Calculated properties

Task: estimate the GGA-PBE result for a (110)-oriented surface of tetragonal Mg<sub>3</sub>ZnO<sub>4</sub> (P4/mmm) (thickness t = 6.3 Å) (remark: doubtful: it includes the strain energy of another functional's geometry).
Answer: surface energy 0.9 J/m2

Task: estimate the GGA-PBEsol result for a (010)-oriented surface of monoclinic Zn<sub>3</sub>STe<sub>2</sub> (Cm) (thickness t = 12.6 Å) (remark: doubtful: it includes the strain energy of another functional's geometry).
Answer: surface energy 0.3 J/m2

Task: estimate the r²SCAN result for the (111) surface of Rb2SbCl6 (Fm-3m) (17.5 Å film).
Answer: surface energy 0.1 J/m2

Q: What does PBE+D3 give for a (0001)-oriented surface of 4H-Cu (P6<sub>3</sub>/mmc) (thickness t = 14.7 Å) (remark: doubtful: it includes the strain energy of another functional's geometry)?
A: The surface energy is 2.1 J/m2.
As measured, Cu (Fm-3m) has a mean surface energy of 1.7 J/m² (solid-vapor).

Q: What does PBE+D3(BJ) give for the (11-20) surface of In2GaAl2As5 (R3m) (8.3 Å film) (remark: doubtful: it includes the strain energy of another functional's geometry)?
A: The surface energy is 0.8 J/m2.

Q: What does PET-MAD-S 1.6 (machine-learned potential) give for a (010)-oriented surface of monoclinic ZrTiSi<sub>2</sub> (P2<sub>1</sub>/m) (thickness t = 7.4 Å)?
A: The surface energy is 2.0 J/m2.

Task: estimate the r2SCAN+D3(BJ)-ATM result for a (100)-oriented surface of monoclinic Na<sub>3</sub>WMo<sub>2</sub>O<sub>6</sub> (C2/m) (thickness t = 5.1 Å) (remark: doubtful: it includes the strain energy of another functional's geometry).
Answer: surface energy 2.0 J/m2

Q: What does GGA-PBE give for a (110)-oriented surface of hafnon (HfSiO<sub>4</sub>) (thickness t = 4.7 Å)?
A: The surface energy is 1.2 J/m2.

Task: estimate the r²SCAN result for a (10-10)-oriented surface of hcp Al (thickness t = 4.9 Å).
Answer: surface energy 0.8 J/m2
As measured, Al (Fm-3m) has a mean surface energy of 1.08 J/m² (solid at melting point).

Task: estimate the MACE-MPA-0 (machine-learned potential) result for a (11-20)-oriented surface of hexagonal SrCuSb (P6<sub>3</sub>/mmc) (thickness t = 6.7 Å).
Answer: surface energy 0.8 J/m2

Task: estimate the GGA-PBEsol result for a (11-20)-oriented surface of hexagonal TaNbC<sub>2</sub> (P-6m2) (thickness t = 9.3 Å).
Answer: surface energy 2.5 J/m2

Task: estimate the vdW-DF result for a (11-20)-oriented surface of hexagonal Na<sub>3</sub>LiS<sub>4</sub> (P-6m2) (thickness t = 8.6 Å) (remark: doubtful: it includes the strain energy of another functional's geometry).
Answer: surface energy 0.5 J/m2

Q: What does WC give for the (10-10) surface of TiSi (P63/mmc) (11.8 Å film) (remark: doubtful: it includes the strain energy of another functional's geometry)?
A: The surface energy is 1.5 J/m2.

Q: What does GGA-PBEsol give for a (110)-oriented surface of tetragonal TaAl (P4/mmm) (thickness t = 11.9 Å)?
A: The surface energy is 2.3 J/m2.

Task: estimate the CHGNet 0.3.0 (machine-learned potential) result for the (11-20) surface of BAlN2 (P3m1) (7.1 Å film).
Answer: surface energy 0.3 J/m2

Q: What does GGA-PBEsol give for the (110) surface of YPaO4 (I41/amd) (7.5 Å film)?
A: The surface energy is 1.3 J/m2.